First-principles data

Crystal, Symmetry, System, Method, Remark, "Effective phonon energy ħΩ in charge state 0, along the 0/-1 configuration coordinate [meV]", "ΔE_rel at q = -1, initial geometry q = 0 [eV]", "Huang-Rhys parameter for charge state -1, from the relaxed geometry of charge state 0", "Effective phonon energy ħΩ in charge state -1, along the 0/-1 configuration coordinate [meV]", Full width at half maximum of the emission band at 0 K for electron capture at charge 0 [eV]
indium gallium zinc oxide (InGaZnO4), "P2/m, #10", "aluminum substitutional on gallium next to a lithium substitutional on zinc, no cation disorder, net spin moment per supercell 1 μB in charge state 0 and 0 μB in charge state -1", DD-r2SCAN, the pair isn't bound at some charges; such values missed their lab check, 33, 1.36, 32, 39, 0.58